compound; case; functional; remark; ⁷³Ge isotropic HF parameter a [MHz]; anisotropic ⁷³Ge hyperfine coupling constant b (A∥ = a + 2b) [MHz]
diamond-cubic Ge; substitutional Fe impurity, at the measured lattice, charge -2, spin 2, about D2d symmetry, nucleus: Ge with 4 Ge at 2.44 to 2.46 Å, 3.97 Å from the atom with the most spin, mean of 8 alike; r²SCAN on HSE06 geometries; the isotropic part lacks core polarization; -4.13; -0.27